formula & symmetry & case & method & remark & result \\
\hline
kalsilite (KAlSiO4) & P63 & -3% biaxial strain in the (11-20) plane, other dimensions held & optB88-vdW & doubtful & hole eff. mass (directional harmonic avg.) 2.038 m_0 \\
Ga4TeSeS2 & - & 2D sheet, strained +4% along both in-plane axes & LDA & doubtful & electron affinity (EA) 4.82 eV \\